Calculated properties

ScZr4N4 in #87, Y atom occupying a Sc lattice site (Y_{Sc}), on 1 of 4 sublattice sites; HSE06; substitution energy 0.6 eV
C15 TiCo2 in Fd-3m, In substituting for Ti, 1 in 8; SCAN+rVV10; substitution energy 1.3 eV
CdZn3Te4 in R3m, In substituting for Cd, 1 in 4; SevenNet-l3i5+D3(BJ) (machine-learned potential); substitution energy 0.0 eV
chalcopyrite copper aluminum diselenide, Sn atom occupying a Se lattice site (Sn_{Se}), on 1 of 16 sublattice sites; r2SCAN; substitution energy 3.3 eV
InGa5Sb6 in #3, Sn atom occupying a Sb lattice site (Sn_{Sb}) (next to 3 Ga and 1 In), on 1 of 12 sublattice sites; PET-OMat-S (machine-learned potential); substitution energy 0.4 eV
scandium iodide (ScI3), Y atom occupying a Sc lattice site (Y_{Sc}) in a sheet, on 1 of 8 sublattice sites; LDA (remark: doubtful: it includes the strain energy of another functional's geometry); substitution energy -0.5 eV
stannite CZTSe, P atom occupying a Sn lattice site (P_{Sn}), on 1 of 4 sublattice sites; MACE-MPA-0 (machine-learned potential); substitution energy 1.6 eV
potassium lanthanum sulfide (KLaS2) in #166, Y atom occupying a La lattice site (Y_{La}), on 1 of 7 sublattice sites; HSE06; substitution energy 0.1 eV